{"compound": "SnAg5", "space_group": "Cmmm", "system": "(100) surface, 4.2 Å thick", "method": "hybrid DFT (HSE06)", "calculated band gap E_g [eV]": 0.0}